{"compound": "zinc-blende Si0.5Ge0.5", "system": "point defect Mn_{Si}, an ordered alloy, net spin 3 μB at charge 0 and 4 μB at charge -1", "method": "DFT (r2SCAN)", "remark": "may be a broken-symmetry spin state; this method missed its lab check", "(0/1−) CTL above the VBM [eV]": 0.33, "(0/1−) CTL below the CBM [eV]": 0.44}
{"compound": "regular silicon–oxygen bond near the interface of amorphous SiO2 deposited on amorphous InGaZnO4 (model 2)", "system": "2.1 Å into the amorphous SiO2 from interface 1, total charge 0, reaction: Si-O + a free H atom → Si• + H-O", "method": "RPBE", "remark": "one path at one site in one model; an end point may not be fully relaxed; not checked against measurements", "energy of the initial state relative to the neutral site alone and a free H atom [eV]": 0.30}
{"compound": "[Au(OH)4]− in water", "system": "square planar, singlet", "method": "ωB97M-V/SMD//B3LYP-D4 with no outer waters", "Wiberg bond order of the Au–hydroxide bond": 0.44}
{"compound": "clean monoclinic HfO2(-111) surface", "system": "C atom (in C2H5S; bonded to 3 H and C) of reacted EtSH (split into C2H5S (on Hf) and H (on O)), coverage 0.76 per nm²", "method": "r²SCAN+rVV10", "remark": "other products may be lower", "shortest C-H bond distance [Å]": 1.09, "longest C–H bond length [Å]": 1.10, "bond length d(C-C) [Å]": 1.52, "height relative to the topmost heavy atom of the surface before adsorption [Å]": 2.5}
{"compound": "molybdenum disilicide", "space_group": "I4/mmm", "system": "C11b structure, in compression along [110], other stresses relaxed", "method": "DFT (r2SCAN)", "remark": "past the first instability in r2SCAN", "smallest silicon–silicon separation at maximum stress between atoms that were neighbours at zero strain [Å]": 2.31, "d_max(Si–Si) at peak stress over the neighbour pairs of the undeformed lattice [Å]": 2.89, "d_min(Mo–Si) at peak stress (neighbor pairs of the unstrained lattice) [Å]": 2.35, "max. Mo-Si interatomic distance at max. stress (zero-strain neighbor list) [Å]": 2.81}
{"compound": "one H2 molecule on free-standing graphene with a six-atom hole (one ring)", "method": "r²SCAN+rVV10", "remark": "r2SCAN+rVV10 missed its lab check on the few such cases measured; one such state, which may not be the lowest", "energy relative to the free gas (dissociated and chemisorbed) [eV]": -5.14}
{"compound": "amorphous InGaZnO4 of low density (4.75 g/cm³)", "system": "O atom (bonded to 4 In at 2.12 to 2.38 Å), defect-free, quenched sample 2", "method": "DFT (r2SCAN)", "remark": "such values missed their lab check; a learned potential made the glass", "oxygen-17 quadrupolar coupling C_Q [MHz]": 2.52, "quadrupolar asymmetry parameter ηQ": 0.44}
{"compound": "Cu(dmap)2 adsorbed on Al-terminated θ-CuAl2(001) precovered with 5.5 CH3 per nm²", "system": "1.83 nm² cell, dmap: 1-dimethylamino-2-propoxide", "method": "RPBE//rev-vdW-DF2", "remark": "the same calculation in rev-vdW-DF2 missed its lab check on clean surfaces; the surface itself rearranges; the layer rearranges into a higher form than its reference, and a lower one may exist", "ΔE_ads (negative for stable adsorption) [eV]": -0.52}
{"compound": "bcc strontium", "system": "r2SCAN structure", "method": "r²SCAN+SOC + Boltzmann transport with a constant mean free path", "remark": "not checked against measurements", "[ρ(B) − ρ(0)]/ρ(0) (orbital, B ⊥ J, mean of three axes, Bλ = 100 T nm) [%]": 3.9, "[ρ(B) − ρ(0)]/ρ(0) (orbital, B ⊥ J, mean of three axes, Bλ = 1000 T nm) [%]": 96, "three-axis-averaged longitudinal orbital magnetoresistance at Bλ = 100 T·nm [%]": 3.0, "three-axis-averaged longitudinal orbital magnetoresistance at Bλ = 1000 T·nm [%]": 72}
{"compound": "the reaction CH3CH2O* → CH3CHO* + H* on Cu(111)", "method": "RPBE//rev-vdW-DF2", "remark": "not checked against measurements", "reaction energy at infinite separation of the adsorbed species [eV]": 0.38}
{"compound": "Ni5Al3", "space_group": "Cmmm", "system": "randomly distributed Al vacancies, 6.2 per 100 lattice sites, or 17% of the Al sites", "method": "DFT-PBEsol", "DOS at EF [states/(eV atom)]": 0.38}
{"compound": "reaction Mo(C6H6)* → Mo(cyclo[CCHCHCHCHCH])* + H* on Mo(321)", "method": "rev-vdW-DF2", "remark": "this method puts whole depositions too far uphill", "reaction energy at infinite separation of the adsorbed species [eV]": -0.37}